Formula, Symmetry, Functional, Result
Ag3Au12In, P-6m2, DFT (r2SCAN), mean Bader atomic volume of silver 15.3 Å3; mean Bader atomic volume of gold 18.5 Å3; mean Bader atomic volume of indium 15.0 Å3
V3Ti2Cr3Li4O16, "P1, #1", r²SCAN+U, nearest-neighbour Li–O distance 1.77 Å; nearest-neighbour V–O distance 1.85 Å; nearest-neighbour Ti–O distance 1.90 Å; nearest-neighbour Cr–O distance 1.94 Å
ZnCu3Zr2, "P63/mmc, #194", DFT (r2SCAN), DOS at the Fermi level 0.81 per eV per atom
NiPtBi, P-3m1, r²SCAN+rVV10, CIE 1976 lightness 82; a* (CIELAB colour) -1; b* coordinate in CIELAB colour space 1; C* 1
AlZr3B4, "Pmmm, #47", DFT (r2SCAN), interband imaginary permittivity ε″ at 3 eV 15; interband imaginary permittivity ε″ at 5 eV 10
Ni16Hf6Si7, "Fm-3m, #225", DFT (r2SCAN), mean Bader atomic volume of hafnium 13.6 Å3; mean Bader atomic volume of nickel 12.4 Å3; mean Bader atomic volume of silicon 12.0 Å3
Zn2MgY, "P63/mmc, #194", DFT (r2SCAN), product of resistivity and electron mean free path along the least favourable axis 35.8 ×10⁻¹⁶ Ω m²
VRhO4, "Cmcm, #63", DFT (r2SCAN), Rh 4d PDOS per atom integrated over occupied states 7.2; centroid of the occupied Rh 4d PDOS (E_VBM = 0) -2.78 eV; V 3d PDOS per atom integrated over occupied states 3.0; centroid of the occupied V 3d PDOS (E_VBM = 0) -4.66 eV; O 2p PDOS per atom integrated over occupied states 4.8; centroid of the occupied O 2p PDOS (E_VBM = 0) -4.44 eV